First-principles data

formula & method & shortest bond from adsorbate C to surface Rh [Å] & longest C-C bond length within the adsorbate [Å] \\
\hline
cyclic adsorbate cyclo[C(CHCH)CHCHCHCH] on a Rh(211) slab & rev-vdW-DF2 & 2.07 & 1.49 \\